Calculated properties

| Crystal | Case | Method | Result |
|---|---|---|---|
| gaseous AgCp⁻ | doublet, anion of: (cyclopentadienyl)silver | ωB97X-D3(BJ) | shortest center-to-ligand Ag-C distance 2.437 Å; longest centre–ligand distance r$_{max}$(Ag–C) 3.186 Å |
| gaseous [AgMe]2 | - | PBE0-D3(BJ) | shortest Ag-C distance, centre to ligand 2.085 Å; longest Ag–C distance from central atom to ligand 2.428 Å; intrinsic atomic orbital charge on the central Ag 0.46 e; net Bader charge on the Ag center 0.34 e; d(M···M), M = central atom 2.666 Å |
| gaseous Ag(MeCp)⁺ | doublet, rearranged, cation of: (methylcyclopentadienyl)silver | ωB97X-D3(BJ) | closest Ag-C distance 2.238 Å |
| gaseous Ag(MeCp) | - | PBE0-D3(BJ) | shortest Ag-C distance, centre to ligand 2.156 Å; longest Ag–C distance from central atom to ligand 3.507 Å; intrinsic atomic orbital charge on the central Ag 0.47 e; net Bader charge on the Ag center 0.34 e |